At the r²SCAN level, GeIr2Mg2 in Immm shows a CIE 1976 lightness of 75, an a* value of 0.00, a b* value of 8 and a C* of 8.

According to r²SCAN, VRuRhIr in Pmmm has a B_0 of 311 GPa.

At the r2SCAN+rVV10 level, Ba3STe2 in Immm shows a mean Bader effective charge Q_B of Ba of 1.43 e, a mean Bader effective charge Q_B of Te of -1.40 e and a mean Bader effective charge Q_B of S of -1.49 e.

According to r2SCAN+U, perovskite FeTiO3 in Pnma has an elastic stiffness C44 of 65.0 GPa, an elastic stiffness C55 of 124 GPa and an elastic stiffness C66 of 88.3 GPa.

According to r²SCAN, CaPd5Y4 in P4/mmm has an Y–Pd nearest-neighbor distance of 2.94 Å and a Ca–Pd nearest-neighbor distance of 3.15 Å.

According to r2SCAN+U, LiScPuCl6 in P-31c has a size of the spin moment per scandium atom with spin-orbit interaction included of 0.19 μB, a size of the spin moment per plutonium atom with spin-orbit interaction included of 5.20 μB and a net μ_spin (SOC) of 5.86 μB per formula unit.

At the r2SCAN+rVV10 level, SrAu2Bi2 in I4/mmm shows an imaginary part of the interband dielectric function at 0.5 eV of 29, an imaginary part of the interband dielectric function at 0.75 eV of 22, an imaginary part of the interband dielectric function at 1 eV of 13, an imaginary part of the interband dielectric function at 1.25 eV of 9.9, an imaginary part of the interband dielectric function at 1.5 eV of 8.7 and an imaginary part of the interband dielectric function at 2 eV of 18.

According to r²SCAN, AgInS4Si in I-4 has a B_0 of 38 GPa.

According to r²SCAN, Au8Mg in I4/mmm has an imaginary part of the interband dielectric function at 3 eV of 8.6 and an imaginary part of the interband dielectric function at 5 eV of 4.7.

At the r²SCAN level, Ag3Mg2USe6 in C2/m shows a hole effective mass at 8 degrees from the crystallographic c direction of 0.64 m0, a hole effective mass along the b axis of 1.6 m0 and a hole effective mass at 8° from the a* axis of 1.8 m0.

According to r²SCAN, MgMnRh2 in P4/mmm has an electric field gradient V_zz at Mg of -0.02 ×10²¹ V/m², an electric field gradient V_zz at Mn of 0.20 ×10²¹ V/m², an asymmetry parameter of the electric field gradient at Mn of 0.90, a Mn NQCC (absolute value) of 1.57 MHz, a highest-frequency Mn NQR line of 0.422 MHz and an electric field gradient V_zz at Rh of -1.86 ×10²¹ V/m².

According to r²SCAN, BaCu2In5 in Immm has a 400–700 nm absorption cross section per volume of a sphere in water in the small-particle limit of 12 μm²/μm³ and a 700–1350 nm absorption cross section per volume of a sphere in water in the small-particle limit of 3.2 μm²/μm³.

At the r2SCAN+rVV10 level, HgAl2Cl8 in C2/c shows an electron effective mass m* of 1.30 m0.

According to r2SCAN+rVV10 shifted to the HSE06 gap, K3Sc3US8 in R-3m has a RI (long-wavelength limit) of 2.20, an ε_∞ of 4.83, an index of refraction at 589 nm of 2.33, a birefringence Δn at long wavelengths of 0.206, a birefringence at a wavelength of 589 nm of 0.318 and a direct absorption onset at α = 1 μm⁻¹ of 2.41 eV.

According to r²SCAN, MgGa2GeN4 in I-42m has a B_0 of 181 GPa.

At the r²SCAN level, Os3Pu5 in I4/mcm shows a N_6d(E_F) of Pu in states/(eV·Pu atom) of 0.39, a N_5f(E_F) of Pu in states/(eV·Pu atom) of 1.65 and a N_5d(E_F) of Os in states/(eV·Os atom) of 0.60.